{"formula": "InGaZnO₄:Nb (R3m, 25% substitution on the Ga site, [Nb] = 3.1×10²¹ cm⁻³)", "case": "crystal with Ga and Zn in separate layers, periodic array of neutral dopants, at the undoped r2SCAN lattice, site symmetry m", "xc": "DFT (r2SCAN)", "remark": "not checked against measurements; another form is close in energy, and other methods may prefer it", "mean nearest-neighbor distance of Nb [Å]": 1.995, "shortest nearest-neighbor distance of Nb [Å]": 1.876, "longest nearest-neighbor distance of Nb [Å]": 2.071, "displacement of Nb from the lattice site [Å]": 0.20, "magnetic moment per dopant [μB]": 1.2, "mean nearest-neighbor distance of the replaced atom in the undoped host [Å]": 1.932}
{"formula": "MoS₂ (2H polytype, P63/mmc) containing 7.7×10²⁰ Nb atoms per cm³ on 4.17% of its Mo lattice sites", "case": "bulk layered crystal, periodic array of neutral dopants, at the undoped r2SCAN+rVV10 lattice, site symmetry -6m2", "xc": "r²SCAN+rVV10", "remark": "not checked against measurements", "mean nearest-neighbor distance of Nb [Å]": 2.443, "displacement of Nb from the lattice site [Å]": 0.00, "mean nearest-neighbor distance of the replaced atom in the undoped host [Å]": 2.405}
{"formula": "2H-WS2 (P63/mmc) with Nb on 4.17% of the W sites (7.7×10²⁰ cm⁻³)", "case": "bulk layered crystal, periodic array of neutral dopants, at the undoped r2SCAN+rVV10 lattice, site symmetry -6m2", "xc": "r²SCAN+rVV10", "remark": "not checked against measurements", "mean nearest-neighbor distance of Nb [Å]": 2.446, "displacement of Nb from the lattice site [Å]": 0.00, "mean nearest-neighbor distance of the replaced atom in the undoped host [Å]": 2.409}